HSE06 (relaxed in HSE06) gives self-trapped holes (a peroxide at charge +2) in amorphous Ga-Zn oxide (Ga:Zn = 1:5) (on atoms within a few Å of an O site at the top of the valence band, originally bonded to Zn at 1.90 Å, Zn at 1.98 Å, Zn at 1.98 Å, Zn at 2.01 Å) (remark: a learned potential made the glass; not checked against measurements, and a related check on crystals missed; one site in one model) an E_CBM - E(+2/0) of 1.72 eV and an E(+2/0) - E_VBM of 0.84 eV. PBE0-D3(BJ)//ωB97X-D3(BJ) gives the homogeneous gas reaction in which IrH(PF₃)₃ oxidatively adds SiH₂Cl₂ to afford IrH₂(SiHCl₂)(PF₃)₃ (remark: the same calculation in ωB97M-V missed its lab check on transition metals' reaction enthalpies) an enthalpy of reaction at 298 K of -175.0 kJ/mol. PBEsol ΔSCF on r2SCAN geometries gives a complex of a N interstitial and Hf substituting for Al in 2H-AlN (charge 0, atom: N with 1 N at 1.49 Å, 2 Al at 1.78 to 1.90 Å and 1 Hf at 2.06 Å, part of the defect) (remark: such values missed their lab check) a N 1s core-level shift relative to the perfect crystal of 0.25 eV. optB86b-vdW on r2SCAN geometries predicts that Ag impurity in NiSi₂ [Fm3̄m] (rich limits set by the pure elements or spontaneous vacancies, ignoring other compounds) (remark: the same calculation in r2SCAN missed its lab check; this route is in doubt) has a Ni-rich equilibrium activation enthalpy of diffusion via V_Ni, with its most stable site as the zero of energy of 8.02 eV, a Q (V_Si mechanism, equilibrium, Ni-rich, from the most stable site) of 1.45 eV, a Q (V_Ni mechanism, equilibrium, Si-rich, from the most stable site) of 5.57 eV and a Si-rich equilibrium activation enthalpy of diffusion via V_Si, with its most stable site as the zero of energy of 1.94 eV. HSE06 predicts that monoclinic Hf₀.₅Zr₀.₅O₂, space group P21/c, with La on 9.38% and P on 9.38% of cation sites (stress-free, one quasi-random Hf13Zr13La3P3O64 cell) (remark: not checked against measurements) has a mean electronic dielectric constant of 4.15. harmonic transition-state theory on r2SCAN+rVV10//rev-vdW-DF2 gives the dissociation of adsorbed O₃ into O₂* and O* on Ru(101̄5) bearing 1.2 2,4-dimethylpentadienyl per nm² (1.69 nm² cell, dmpd: 2,4-dimethylpentadienyl) (remark: the same calculation in rev-vdW-DF2 missed its lab check on clean surfaces' barriers; no saddle was found on the path) a decadic logarithm of the reactive sticking coefficient at 300 °C in the absence of blocking by the layer of 0.0. rev-vdW-DF2 predicts that a bilayer of GaSe-type Ga2SSe (S-Ga-Ga-Se from the bottom) on GaSe sliding from AbbA BaaB to AbbA CbbC stacking (sites lettered from the bottom, anions in capitals, strained to a common lattice) (remark: not checked against measurements) has an a-axis lattice constant of 3.736 Å, a change in the vacuum-to-vacuum electric potential difference, top minus bottom of 3.2 mV and a switchable 2D polarisation (half the magnitude of the change in vertical dipole per unit area) of 0.014 pC/m. rev-vdW-DF2 predicts that an ordered monolayer of the carboxylic acid C13H10O2 (R-COOH → RCOO* + ½ H2, R = biphenyl-4-yl) on bare Cu(100) surface (5.26 molecules per nm², 2 per cell) (remark: this kind of calculation missed its lab check; such changes were mostly too negative) has a ΔWF upon coating of -1.35 eV.